Computed values

Cu3AsS4 in P-43m, no. 215, -2% uniaxial strain parallel to [110]
functional: HISS
remark: doubtful
calculated band-gap energy: 0.93 eV
experiment: unstrained Cu3AsS4 (enargite, Pmn21): band gap 1.3 eV

NbRhSn in F-43m, +0.75% uniaxial strain along [111]
functional: WC
calculated band-gap energy: 0.62 eV